First-principles data

formula & case & method & remark & result \\
\hline
GaCl3/hydroxylated wz-ZnO(0001) with a bridging OH coverage of 5.6 nm⁻² & coverage 0.92 per nm², reacted: split into GaCl2 (on O and Zn) and Cl (on Zn), 1 Ga-Cl bond opened & rev-vdW-DF2//r2SCAN+rVV10 & not checked against measurements; the slab has an unscreened polarization field; counts from the monomer, though the vapour can be largely dimers; other products may be lower & reactive adsorption energy from the gas (negative if exothermic) -3.68 eV \\
gaseous Co(CO)3(NO) & - & ωB97M-V//PBE0-D3(BJ) & spin-contaminated & spin multiplicity of the ground state 1 \\